Computed values

Formula; Symmetry; Case; Theory; Remark; Work function Φ [eV]
ZrTiN; No. 12; (0 0 1) surface, 19.7 Å film; r2SCAN+SOC; -; 3.8
FeNb2S6; -; Se-on-S substitution (SeS) (site 1 of 3) in a sheet, 1 in 18; r2SCAN+rVV10; doubtful; 5.6
PtNi2Cu5; No. 139; (1 0 0) surface, 5.4 Å film; LDA; -; 5.2
Nb3Si2; No. 127; (1 0 1) surface, 10.8 Å film; HSE06; -; 3.8
VSCl; C2/m; sheet, 1 layer; rVV10; -; 5.5
Mg3Ga; -; (111) surface slab, about 12 Å thick; SCAN+rVV10; -; 3.9
Pt2Ni; No. 139; (1 0 0) surface, 8.1 Å film; HSE06; -; 4.8
Ag5Ga4; No. 139; (1 0 0) surface, 9.9 Å film; r²SCAN; -; 4.2